crystal & symmetry & system & theory & magnetic moment per atom [μB/atom] & expt. \\
\hline
VHf2S2Se4 & #5 & at the lattice parameters of SnHf2S2Se4 & BEEF-vdW & 0.11 & - \\
NiPtF6 & R-3 & +1.5% biaxial strain in the (10-10) plane & r2SCAN+rVV10 & 0.25 & unstrained NiPtF6 (LiSbF6 type, R-3): saturation moment per atom 0.136 μB (4.2 K, magnetization vs 1/H) \\
ordered EuS0.25Se0.5Te0.25 & #65 & - & LDA & 3.47 & - \\
Mg5TiAl2 & #21 & - & r2SCAN & 0.25 & - \\